Calculated properties

2-nm TiN containing Sc-doped Σ5(210) grain boundaries was studied in GGA-PBE, where its solution energy of copper equals 0.832 eV, its migration barrier of copper equals 0.978 eV and its boundary energy equals 1.63 J/m².

Within GGA-PBE, a barrier layer of 2 nm TiN whose Σ5(210) grain boundaries are stuffed with aluminum and sulfur is found to have a solution energy of copper of 0.955 eV, a migration barrier of copper of 0.895 eV and a boundary energy of -0.677 J/m².